DFT (PBEsol) run on Fe3Co4Ni5 intermetallic [Pm, No. 6] finished: density of states within about 0.4 eV of the Fermi energy = 0.887 states/eV per atom, spin polarization around the Fermi energy = -44.00 %, largest atomic spin magnetic moment = 2.681 μ_B
DFT (PBE) run on IrAl3 [Pm-3m], (111) surface, 13.3 Å film (remark: doubtful: it includes the strain energy of another functional's geometry) finished: surface energy = 0.80 J/m2
r2SCAN meta-GGA run on Hf4ZrC5 [C2/m], (110) surface, 9.3 Å film (remark: doubtful: it includes the strain energy of another functional's geometry) finished: surface energy = 3.80 J/m2
DFT (PBE) run on yttrium lutetium oxide (Y3LuO6) [Cm, No. 8] finished: mean Y–neighbor distance (7 nearest neighbors) = 2.376 Å
r2SCAN+rVV10 run on lead zirconium titanium oxide (Pb3ZrTi2O9) [Cm, No. 8], neutral Zr_{Pb} defect (5-fold site), 30-atom host supercell, chemical potentials taken from the elemental phases finished: E_form = -2.05 eV
PET-MAD-S 1.6+D3(BJ) (machine-learned potential) run on WSeTe [P6_3mc, No. 186], freestanding sheet, 4-layer finished: cleavage energy E_cl = 0.46 J/m2
DFT (PBEsol) run on cesium lanthanum lutetium sulfide (Cs3LaLu2S6) [C2/m, No. 12] finished: V/N = 28.3 Å³ per atom
vdW-DF-C09 run on strontium calcium tin germanide (Sr4Ca4Sn3Ge) [Pm, No. 6] finished: V/N = 32.7 Å³ per atom
DFT (PBEsol) run on NiAuSn2 [P-3m1] finished: density of states within about 0.2 eV of the Fermi energy = 0.490 states/eV per atom, Fermi velocity averaged over the Fermi surface = 6.938 10⁵ m/s
EAM (force field) run on Mg3Cu5 intermetallic [Amm2, No. 38] (remark: without LO-TO splitting) finished: top zone-centre optical mode = 338 1/cm
HSE06+D3(BJ)-ATM run on scandium indium nitride (Sc2InN3) [P-3m1, No. 164] finished: calculated E_g = 2.15 eV
DFT (PBE) run on GeSiO4 [Cmmm, No. 65], (010) slab, 12.3 Å thin film (remark: doubtful: it includes the strain energy of another functional's geometry) finished: surface energy = 0.87 J/m2
WC run on LiZn5 [P-62m] finished: density of states within about 0.4 eV of the Fermi energy = 0.221 states/eV per atom
DFT (PBE) run on SnGeSc2In2Se8 [C222] finished: density of states within about 0.4 eV of the Fermi energy = 0.232 states/eV per atom
r2SCAN meta-GGA run on lead tin oxide (PbSn2O3) [P2_1/m, No. 11] finished: density of states within about 0.4 eV of the Fermi energy = 0.021 states/eV per atom
HSE06@PBE run on ZrSiC2 [R3m, No. 160], (11-20) slab, 9.9 Å thin film finished: E_vac − E_VBM = 3.99 eV